Computed values

Q: What does r2SCAN+rVV10//rev-vdW-DF2 give for the reaction Al(CH3CH(CH2)CH3)2* + RhCl(PF3)2* → Al(CH3CH(CH2)CH3)2Cl* + Rh(PF3)2* on Al/Rh-terminated RhAl(110) (remark: the same calculation in rev-vdW-DF2 missed its lab check; no saddle, as the path falls straight to the products)?
A: The peak energy of the proposed reaction pathway with respect to the separately adsorbed reactants is 0.19 eV.